Computed values

Compound & Space group & Theory & Remark & Hole effective mass mh* harmonically averaged over directions [mₑ] \\
\hline
AuBiCl4 & Cmmm & LDA & doubtful & 1.316 \\